DFT results

DFT-LDA run on In-doped, O-deficient anatase TiO2 (2 In_Ti + 1 V_O in 8 f.u.), lowest-energy config. found, stress σ = 0, s.g. P1 (remark: not checked against measurements; the anatase cell is probably only metastable; the anatase cell is partly reconstructed) finished: computed bandgap = 2.71 eV
DD-PBE0 on r2SCAN+rVV10 geometries run on 8-formula-unit anatase TiO2 cell containing 1 substitutional In_Ti and 1 interstitial H_i, lowest-energy config. found, stress = 0, SG Cm (remark: not checked against measurements) finished: computed bandgap = 3.61 eV